loss of one F atom from adsorbed SiF3CH3 to the surface, forming SiF2CH3* and F*, on Si-terminated WSi2(112) in the tetragonal phase; r²SCAN+rVV10//rev-vdW-DF2 (remark: the same calculation in rev-vdW-DF2 missed its lab check); energy barrier for the surface reaction from the adsorbed initial state: 0.92 eV; transition-state energy referenced to the vapor-phase reactant: 0.58 eV
dissociation of adsorbed SiBr3 into adsorbed SiBr2 and Br on Mo(321); rev-vdW-DF2 (remark: this method missed its lab check; a reactant or product has no intact minimum; further bonds break past the saddle); energy barrier for the surface reaction from the adsorbed initial state: 0.06 eV